Al-terminated NiAl(100) with subsurface interstitial C, energetically most favourable site up to 2.15 Å into the slab, at 1.5 C atoms per square nanometre
functional: rev-vdW-DF2
remark: this method missed its lab check on pure metals; a host atom moved far off its site; metastable, as a structure with a displaced host atom lies lower
energy referenced to carbon adsorbed on the surface: 2.04 eV